Computed values

| compound | case | functional | remark | ⁷¹Ga quadrupolar coupling constant C_Q [MHz] |
|---|---|---|---|---|
| amorphous InGaZnO4 (cooled at 270 K/ps) | Ga atom (bonded to 5 O at 1.92 to 1.98 Å), defect-free, quenched sample 7 | r2SCAN with semicore states | such values missed their lab check; a learned potential made the glass | 14.5 |